Task: estimate the HISS result for a dangling bond on a Si atom back-bonded to three Si atoms, with S added, near the interface between HfO2 and Si(001) (0.6 Å beneath the top (001) surface of Si in contact with HfO2, interface 1) (remark: one site in one model; a nearby site is lower; a lower state of another sort isn't counted; the site was built around H, so may be tight; a lower structure may be missing; the passivant also bonds to other atoms; includes a wider rearrangement of the stack; not checked against measurements).
Answer: energy released on binding a free S atom, with the defect in charge state +1 both before and after 3.50 eV